DFT results

crystal; space group; case; method; remark; computed E_gap [eV]; measured
CdZnNb2O7; C2; -; HSE06@PBE; -; 5.0; -
scandium aluminate; Cm; ε_[001] = -3.6%, uniaxial; PBE; -; 4.1; -
calcite-type zinc carbonate; -; -; mBJ; -; 6.1; -
SiGe; P-6m2; (10-10)-plane biaxial strain: -1.5%, cell clamped out of plane; GFN1-xTB (tight binding); doubtful: the gap is so narrow that the bands may be crossed or inverted; 0.1; Si0.5Ge0.5 (alloy, amorphous): optical gap 1.45 eV (film, hydrogenated a-Si,Ge:H, about 50 at.% Ge, glow discharge, Tauc plot)
Suzuki phase Li6MgF8; -; (110)-plane biaxial strain: -1%; PBEsol; -; 8.5; -
B2 YMg; Pm-3m; -; rSCAN; -; 0.0; -
YScN2; P4/mmm; -; PBE; doubtful: so small a gap may close between the k-points; 0.1; -
TiSi3O8; P3; -; HSE06; -; 6.0; -